DFT results

When Mg2STe [P3m1] is calculated with evGW0@r²SCAN, the calculated energy band gap is 3.27 eV.